A Si atom (in H3O3Si; bonded to 2 H and O, and to O of the surface) of the adsorbed product of the step O-SiH3* + O3 → O-SiH2(OOOH)* (earlier: SiH3(NiPr2) binds at O-H and loses NiPr2 as HNiPr2) on α-cristobalite SiO2(101) with 4.9 single silanols per nm² (coverage 0.61 per nm²) was studied in r2SCAN on r2SCAN+rVV10 geometries (remark: the product may have lower forms), where its Bader charge on Si in the ground state equals 2.92 e, its Bader charge of Si with the core hole (hole charge included) equals 2.54 e and its change in adsorbate Bader electron population from the ground state to the core-hole state (overestimates electron transfer) equals 0.23.

A Si atom (in SiH3; bonded to 3 H, and to Si of the surface) of reacted SiH3Cl (split into SiH3 (on Si) and Cl (on Si)) on clean (100) surface of silicon with p(2×2) ordering of buckled dimers (θ = 0.85 nm⁻²) was studied in r2SCAN on r2SCAN+rVV10 geometries (remark: other products may be lower), where its Bader charge on Si in the ground state equals 1.96 e, its Bader charge of Si with the core hole (hole charge included) equals 0.87 e and its change in adsorbate Bader electron population from the ground state to the core-hole state (overestimates electron transfer) equals 0.87.